Computed values

Crystal	Symmetry	System	Functional	Remark	Result
ZnN6	C2	+2.4% biaxial strain in the (010) plane, other dimensions held	DFT (r2SCAN)	-	harmonic average of the effective mass of holes over crystal directions 1.878 m0; strain-induced change in total energy 1.018 meV per atom; mean biaxial stress (tension positive) 1.033 GPa
In<sub>9</sub>Cu<sub>3</sub>SrBa<sub>2</sub>	Fmm2	on the lattice of Ba2SrAu3In9	DFT (r2SCAN)	-	N(E) within ~0.4 eV of E<sub>F</sub> 0.430 states/eV per atom
Fe2NiAlC	P4/mmm	-	DFT (LDA)	-	local orbital moment on the most magnetic species 0.006 Bohr magnetons; ν<sub>H</sub> 0.292; aggregate compressional wave velocity V<sub>P</sub> 7.763 km s⁻¹; v<sub>t</sub> (polycrystal) 4.207 km s⁻¹; Θ<sub>D</sub> (elastic) 650.9 K
MnPd8	I4/mmm	-0.5% biaxial strain in the (110) plane	hybrid DFT (HSE06)	-	calculated energy band gap 0.0 eV
Ba4Zn2PNAs2	Pm	-0.5% biaxial strain in the (001) plane	DFT (r2SCAN)	-	V/N 29 Å^3/atom
Co<sub>3</sub>NiB<sub>2</sub>	Fmm2	-	PET-OMat-S (machine-learned potential)	-	ΔH<sub>f</sub> -0.2 eV per atom
Ni<sub>2</sub>WTiHf<sub>2</sub>Si<sub>6</sub>	Cm	-	DFT (r2SCAN)	-	V/N 15 Å^3/atom
ScCdMgN	Pm	Pm order with 33% unlike pairs	AM05	doubtful: it includes the strain energy of another functional's geometry	energy per atom referenced to the P2/m atomic arrangement -13.02 meV per atom
SmAgPb	P63mc	+1.5% shear strain between [1-100] and [0001]	DFT-PBEsol	-	mean nearest-neighbor separation 2.974 Å; minimum distance from Pb to its nearest neighbors 2.852 Å; d<sub>max</sub> from Pb to its first coordination shell 3.498 Å
InNi<sub>2</sub>	Cmcm	-	PBEsol+DMFT	-	max. long-lived d moment (PM state) 0.114 Bohr magnetons; largest instantaneous d-electron local moment 0.988 Bohr magnetons; quasi-particle mass in units of the bare band mass 1.582
AlAuS<sub>2</sub>	P4<sub>2</sub>/m	-	DFT-PBEsol	doubtful: it relaxed to a cell whose proportions differ from the given one's by over 8%	Θ<sub>D</sub> (elastic) 144.8 K
PoSe<sub>2</sub>	R-3m	-	rev-vdW-DF2	-	mass density 6.938 g/cc; mean nearest-neighbor separation 2.909 Å; lattice constant a 4.074 Å; c lattice constant 36.65 Å; average of the 6 shortest interatomic distances from the Po site 2.909 Å
In4MgLiSr6	C2/m, monoclinic	-0.5% axial strain in the [100] direction	DFT (r2SCAN)	-	lattice constant a 11.56 Å; unit cell dimension b 8.110 Å; c lattice constant 9.234 Å; mass density 4.107 g/cc; mean nearest-neighbor separation 3.495 Å; minimum distance from In to its nearest neighbors 3.458 Å
MoWNbS<sub>6</sub>	P3m1	-	vdW-DF3-opt1	-	N(E) within ~0.2 eV of E<sub>F</sub> 0.298 states/eV per atom
MnGeI<sub>4</sub>	C2/m	-	r2SCAN+rVV10	-	harmonic average of the effective mass of holes over crystal directions 0.723 m0; Hill-averaged shear modulus G<sub>H</sub> 10.39 GPa; aggregate Young's modulus Y (VRH) 26.25 GPa; largest local magnetic moment (spin contribution) 4.632 Bohr magnetons; ν<sub>H</sub> 0.264
HfSn2Se6	-	sheet	DFT (r2SCAN)	-	CBM depth below vacuum 5.6 eV